DFT results

1. cubic Y$_{2}$O$_{3}$ (space group Ia$\bar{3}$, no. 206), complex formed by zirconium replacing yttrium and interstitial hydrogen, charge -1, C1 symmetry, local vibrational mode: the highest of 3: RPBE at r2SCAN's lattice mode frequency (harmonic) 1156 cm-1
2. clean β-Si$_{3}$N$_{4}$(10$\bar{1}$0) surface, C atom (bonded to 3 H and C) of intact adsorbed EtSH, surface coverage 0.76 nm⁻²: r2SCAN+rVV10 internuclear distance of the carbon-hydrogen bond 1.09 Å, C–C bond length 1.51 Å, height above the topmost non-hydrogen atom of the adsorbate-free surface 3.1 Å
3. Ga vacancy near the pseudomorphic Al$_{0.25}$Ga$_{0.75}$N/GaN(0001) interface, 1.0 Å into the Al0.25Ga0.75N from interface 2, the N face, (000-1), of GaN against Al0.25Ga0.75N, at a site bonded to 4 N, Fermi level at the VBM of GaN, against α-Ga: DFT-HSE06 (remark: one site in one model; the defect moves or rebonds away from this site; a hybrid's energy for a metal is a doubtful reference; not checked against measurements) formation energy, charge state +4 5.56 eV, formation energy, charge state +2 6.60 eV
4. Ru2Al3 (space group I4/mmm), S migration by the interstitial mechanism, in the fastest direction, within the (001) plane: r2SCAN + harmonic transition-state theory (remark: not checked against measurements; most of the impurity would be trapped at vacancies, so a measured diffusivity would be lower) log₁₀ D (D in m²/s) at 100 °C -38.2, log₁₀ D (D in m²/s) at 400 °C -24.0, log₁₀ D (D in m²/s) at 800 °C -17.4, diffusion E$_{a}$ (local Arrhenius slope, 400 °C) 2.35 eV, common logarithm of the diffusion frequency factor D₀ in m²/s at 400 °C -6.4
5. aminated m-HfO$_{2}$(001) with 3.8 bridging NH$_{2}$/nm² and 3.8 bridging OH/nm², O atom (in HO2; bonded to H and O; donating an H bond to O) of reacted O3 (split into HO2 (with H from the slab, on Hf) and H2NO (with NH2 from the slab, with no bond to the surface)), surface coverage 0.95 nm⁻²: r2SCAN on r2SCAN+rVV10 geometries (remark: the surface is metastable, as it has a lower form; other products may be lower) O Bader charge (ground state) -0.58 e
6. Ni (space group Fm-3m), free-standing 1.1 nm thick (110) film, 9 atomic layers, 300 K, current along [1-10], by projection on atomic spheres: DFT-PBEsol proportion of the total ballistic conductance G$_{bal}$ in atomic plane 1, counting from the top 11.8 %, proportion of the total ballistic conductance G$_{bal}$ in atomic plane 2, counting from the top 11.8 %, proportion of the total ballistic conductance G$_{bal}$ in atomic plane 3, counting from the top 9.5 %, proportion of the total ballistic conductance G$_{bal}$ in atomic plane 4, counting from the top 11.0 %, proportion of the total ballistic conductance G$_{bal}$ in atomic plane 5, counting from the top 11.8 %
7. bare Pd(111), surface Pd atom (bonded to 9 Pd, and to O of the adsorbate; level with the adsorbate-free surface's top heavy atom; one of 3 alike) beside the adsorbed product of the step H2O → OH* + H* (H2O dissociates at a bond to H), coverage 0.95 per nm²: r2SCAN ΔSCF on r2SCAN+rVV10 geometries (remark: the product may have lower forms) Pd 3d5/2 core-level binding energy relative to E$_{F}$ (calibrated against one experimental peak) 334.97 eV, Pd 3d5/2 binding energy shift relative to the substrate peak -0.12 eV, initial-state component of the Pd 3d5/2 binding energy shift with respect to the substrate line -0.10 eV, Pd 3d5/2 core-level shift from the substrate line (final-state part only) -0.02 eV
8. wurtzite AlN (space group P63mc), Sc on Al's site next to a vacancy of Al, net spin 2 μB at charge +1 and 3 μB at charge 0, in a metastable form at charge 0: DD-r2SCAN (remark: the spin is unsure; may be a broken-symmetry spin state; the pair isn't bound at some charges) mass-weighted displacement ΔQ between charge states +1 and 0 1.50 amu^½ Å, maximum displacement of any atom between the q = +1 and q = 0 geometries 0.17 Å